Calculations on LiCuMgSiS4 in I-4 with DFT (r2SCAN) yield an energy of formation of -1.1 eV per atom.

With DFT (r2SCAN), we obtain for monoclinic Sc$_{6}$(CN$_{2}$)$_{3}$N$_{4}$ in C2/m an energy of formation of -1.4 eV per atom.

Calculations on monoclinic CsNaSi$_{6}$As$_{6}$ in P2$_{1}$/m with DFT (r2SCAN) yield an energy of formation of -0.3 eV per atom.

With DFT (r2SCAN), we obtain for AgMgZnAlO4 in Pc an energy of formation of -2.2 eV per atom.

Calculations on monoclinic Cu$_{2}$BeSiTeSe$_{3}$ in Pc with HSEsol yield an energy of formation of -0.5 eV per atom.

Calculations on orthorhombic Sr$_{6}$PbGeO$_{2}$ in Pmc2$_{1}$ with DFT (r2SCAN) yield an energy of formation of -1.6 eV per atom.

With DFT (r2SCAN), we obtain for ScGaO3 in P63cm an energy of formation of -3.0 eV per atom.

Calculations on Cu2HfI6 in P-3 with r2SCAN+rVV10 yield an energy of formation of -0.6 eV per atom.

With DFT (r2SCAN), we obtain for Ag2ZnSiS4 in Pc an energy of formation of -0.6 eV per atom.

With r2SCAN+rVV10, we obtain for tetragonal NaDyO$_{2}$ in I4$_{1}$/amd an energy of formation of -3.1 eV per atom.

With HSEsol, we obtain for MgAg7BeIn23As16Se16 in P-42m an energy of formation of -0.5 eV per atom.

With DFT (r2SCAN), we obtain for monoclinic TlVO$_{3}$ in C2/c an energy of formation of -2.1 eV per atom.

With DFT (r2SCAN), we obtain for hcp Zn in P63/mmc (no spin) an energy of formation of 0.0 eV per atom.

Calculations on trigonal NbO$_{2}$F in P3$_{1}$21 with r2SCAN+rVV10 yield an energy of formation of -3.1 eV per atom.

Calculations on double perovskite LiLa$_{2}$NbO$_{6}$ with hybrid DFT (HSE06) yield an energy of formation of -3.2 eV per atom.

Calculations on Ra4SnAs4 in P42/nmc with r2SCAN+rVV10 yield an energy of formation of -1.1 eV per atom.